Mg2ScAlSe5 (P3m1); PBEsol, on the structure from r²SCAN+rVV10; electronic dielectric constant calculated with PBEsol 7.1
CaSiN2 (calcium silicon nitride) (#122); PBEsol, on the structure from HSE06; electronic dielectric constant calculated with PBEsol 5.05
CuZnBS3 (C2221); PBEsol, on the structure from r²SCAN; electronic dielectric constant calculated with PBEsol 7.67
UMnCd2O6 (#15); PBEsol, on the structure from r²SCAN+U; electronic dielectric constant calculated with PBEsol 6.33